Computed values

Within r2SCAN+rVV10, C₆H₅AgN₂O₂S in No. 14 is found to have a formation energy of -0.17 eV atom⁻¹.